{"compound": "Ag", "space_group": "Fm3̄m, No. 225", "system": "Sb_Ag at the ISF on the (111) plane", "method": "r²SCAN (VASP)", "relaxation volume (far from the fault) [Å³]": 8.1}
{"compound": "an antiparallel bilayer of HfSe2 midway between AbC AcB and AbC BaC stacking", "system": "under a vertical pressure of 4 GPa, sites lettered from the bottom, anions in capitals", "method": "HSE06-D3(BJ) on r²SCAN+rVV10 geometries", "remark": "not checked against measurements; sensitive to the layer spacing, which this method didn't relax", "energy (enthalpy) relative to AbC AcB stacking [meV per unit cell]": 46.04}
{"compound": "an extra Al atom in amorphous Ru46W28N26", "system": "relaxed from the largest voids, mean over sites", "method": "r2SCAN meta-GGA", "remark": "this method missed its lab check; a learned potential made the glass; other atoms move most in some hops; the glass settled further at some sites; single hops understate the barrier to diffusion", "barrier of the easiest single hop [eV]": 1.38, "solution energy at the easiest hop's saddle (against bulk Al) [eV]": 0.70}
{"compound": "OH-terminated amorphous HfO₂ (6.7 OH nm⁻²)", "system": "reaction O-H* + HfCp2Me2 → O-Hf(C5H5)Me2* + CpH (HfCp2Me2 = bis(cyclopentadienyl)dimethylhafnium) at a full inhibitor layer of aniline (bound by aniline + OH* → C6H6N* + H2O; 4.2 per nm²), A = 1.19 nm², P = 10 Pa", "method": "transition-state theory on r²SCAN+rVV10", "remark": "not checked against measurements; from a constrained structure, not a true saddle; one patch of a glass that a learned potential made; the final products' energy is unknown; with estimated vibrations", "log10 of the net rate per site in s⁻¹, ignoring competing reactions (150 °C)": -67.5, "log10 of the net rate per site in s⁻¹, ignoring competing reactions (250 °C)": -55.1, "log10 of the net rate per site in s⁻¹, ignoring competing reactions (350 °C)": -46.7}
{"compound": "Σ3 (110)/(114) [11̄0] asymmetric tilt GB in bcc Nb", "method": "GGA-PBEsol", "remark": "the same calculation in r2SCAN missed its lab check", "grain boundary energy [J/m²]": 1.141}
{"compound": "an adlayer of dmbd on Ru(0001)", "system": "1.59 nm² cell, dmbd: 2,3-dimethylbutadiene", "method": "RPBE//rev-vdW-DF2", "remark": "not checked against measurements", "mean adsorption energy per adsorbate (negative if bound) (0.6 per nm²) [eV]": -0.62, "mean adsorption energy per adsorbate (negative if bound) (1.3 per nm²) [eV]": -0.56, "mean adsorption energy per adsorbate (negative if bound) (1.9 per nm²) [eV]": -0.47, "mean adsorption energy per adsorbate (negative if bound) (2.5 per nm²) [eV]": -0.23}
{"compound": "SiH₃F on the (110) surface of tungsten", "method": "rev-vdW-DF2", "remark": "this method missed its lab check", "adsorption energy (negative if bound) [eV]": -2.72, "formation energy (against HF(g), SiH4(g) and H2(g)) [eV]": -3.82}
{"compound": "amorphous In-Ga-Zn-O (In:Ga:Zn = 3:1:2)", "system": "O atom (bonded to 2 In, 1 Ga and 1 Zn; 3.50 Å from the defect) at an O vacancy (charge 0; the missing O was bonded to 2 In and 1 Ga; nearest metals In at 1.7 Å, In at 1.9 Å, Ga at 2.3 Å, In at 3.3 Å and In at 3.7 Å)", "method": "HSE06 on r²SCAN geometries", "remark": "such values missed their lab check; a learned potential made the glass; it may ionize in a larger cell", "quadrupole coupling C_Q of ¹⁷O [MHz]": 1.37}